Computed values

formula	symmetry	case	functional	remark	result
cubic zinc manganese selenide (ZnMn2Se4)	#227	+1% uniaxial strain along [001]	PBEsol	-	total magnetic moment per atom 1.08 μ_B/atom
tetragonal lead calcium tantalum oxide (Pb2CaTa3O9)	#123	-	MACE-MPA-0 (machine-learned potential)	without LO-TO splitting	highest Γ-point phonon frequency 639 cm⁻¹
hexagonal HfSiC2	#186	+1% biaxial strain in the (0001) plane	PBE	-	volume per atom 13.4 Å³ per atom
WSSe	-	sheet	HSE06	doubtful	conduction band minimum below the vacuum level 3.25 eV
CuAu-ordered Al0.5Ga0.5As	#115	+1% uniaxial strain along [100]	GFN1-xTB (tight binding)	-	volume per atom 22.9 Å³ per atom
TiNiAl2	Pmn21	-	PET-OMat-S (machine-learned potential)	-	heat of formation -0.44 eV/atom
orthorhombic Ti-Ta-Ru-Pt compound TiTaRuPt	#47	-	PBE	-	density of electronic states g(E) within roughly 0.2 eV on either side of the Fermi level 1.008 states/eV per atom; ⟨v_F⟩ 4.177 10⁵ m/s
cubic Cu-Sn compound CuSn3	#221	-	PBE	doubtful: it includes the strain energy of another functional's geometry	heat of formation 0.25 eV/atom
cubic sodium silver oxide (NaAgO)	#216	-	PBEsol	-	heat of formation -0.49 eV/atom
NaLaTi2O6	Pmm2	-	LDA	-	heat of formation -3.46 eV/atom
tetradymite-type Sb2SeTe2	-	+3.6% uniaxial strain along [0001]	PBE+D3(BJ)	-	lowest ω_opt(Γ) (< 0 if imaginary) 46.64 cm⁻¹
trigonal Ag-Pd-Al compound Ag2PdAl	#156	at 2.5 GPa	CHGNet 0.3.0 (machine-learned potential)	-	volume per atom 16.2 Å³ per atom
monoclinic Hf2N2O	#15	-	r2SCAN	doubtful	hole effective mass (harmonic mean over directions) 0.749 m_0
cubic sodium vanadium niobium oxide (Na2VNbO6)	#225	-	SevenNet-0 (machine-learned potential)	-	bulk modulus 171 GPa
trigonal MgPb2S2Se	#164	on the lattice of Pb2CdS2Se	PBEsol	-	calculated minimum direct energy gap 0.654 eV
cubic boron monoarsenide	-	-	LDA	-	m_e* 0.29 m_0